| formula | space group | theory | ΔE_RPA (rutile − this phase) [meV atom⁻¹] | absolute RPA energy difference from the rutile structure [meV atom⁻¹] |
|---|---|---|---|---|
| Ga₂Pd | Fm3̄m | the RPA on a second structure type (on r2SCAN's orbitals) | 195 | 195 |
| fluorite-type platinum dialuminide | Fm3̄m | the RPA on a second structure type (on r2SCAN's orbitals) | 358 | 358 |
| damiaoite (In₂Pt) | - | the RPA on a second structure type (on r2SCAN's orbitals) | 219 | 219 |
| fluorite-type Ga₂Pt | Fm3̄m | the RPA on a second structure type (on r2SCAN's orbitals) | 193 | 193 |
| fluorite-type Ga₂Au | - | the RPA on a second structure type (on r2SCAN's orbitals) | 189 | 189 |